DFT results

DD-PBE0 predicts that an interstitially incorporated N$_2$ molecule in amorphous gallium-zinc oxide (Ga:Zn molar ratio of 1:5) (Fermi level at the conduction band minimum, against N2 gas) (remark: a learned potential made the glass; not checked against measurements; without dispersion) has a standard deviation over sites beside voids of the formation energy (charge 0) of 0.38 eV.

DD-PBE0 gives one water molecule incorporated either molecularly or dissociatively (two OH) in amorphous InGaO of composition In:Ga = 1:5 (Fermi level at the conduction band minimum, against water vapour) (remark: a learned potential made the glass; not checked against measurements, and a related check on crystals missed; without dispersion) a standard deviation over sites beside voids of the formation energy (charge 0, as two hydroxyls) of 0.29 eV and a standard deviation over sites beside voids of the formation energy (charge 0, as a whole molecule) of 0.22 eV.